At the r²SCAN level, BaTeF6 [P21/c, monoclinic] shows an occupation n_5p per Ba atom of 6.0, a VBM-referenced center of mass of the occupied Ba 5p partial DOS of -9.35 eV, an occupation n_5s per Te atom of 1.6, a VBM-referenced center of mass of the occupied Te 5s partial DOS of -7.56 eV, an occupation n_5p per Te atom of 1.5 and a VBM-referenced center of mass of the occupied Te 5p partial DOS of -4.88 eV.
According to r²SCAN shifted to the HSE06 gap, Ba2Mg12Si7 [P-3, trigonal] has a real part of the refractive index at 589 nm with the electric field perpendicular to c of 5.14 and a refractive index n in the crystallographic c direction at λ = 589 nm of 5.41.
According to r²SCAN, Ti2Ni2AlSb [I-42d, tetragonal] has an electron effective mass in the ab plane of 0.92 m₀ and an electron m* (∥ c) of 1.1 m₀.
According to r²SCAN, Ag6AuSb [P4/mmm, tetragonal] has an average Bader volume of Ag of 17.3 Å^3, an average Bader volume of Au of 20.4 Å^3 and an average Bader volume of Sb of 22.3 Å^3.
According to r²SCAN, Nb2W3B2 [C2/m, monoclinic] has a shear elastic modulus of 150 GPa, a Young's modulus (Y) of 382 GPa, a Poisson's ratio σ of 0.28, a D_calc of 13.3 g cm⁻³, a bulk modulus of 284 GPa and a Ranganathan–Ostoja-Starzewski anisotropy index of 0.66.
According to r²SCAN+U, Co2Ti3W(PO4)6 [R3, rhombohedral] has an electron m* (∥ c) of 26 m₀.
According to r²SCAN, Hf2In3 [P4/m, tetragonal] has an average partial charge on hafnium by Bader partitioning of 0.91 e and an average partial charge on indium by Bader partitioning of -0.61 e.
According to r²SCAN shifted to the HSE06 gap with spin–orbit coupling, Li3Mg5PbBi3 [R3m, rhombohedral] has a theoretical E_onset − Eg of 0.46 eV, a direct absorption edge (α = 10 μm⁻¹) of 1.56 eV, an absorption coefficient at 589 nm from direct transitions of 22 per μm and an ideal solar cell efficiency η (thickness L = 0.5 μm, direct absorption) of 1.0 %.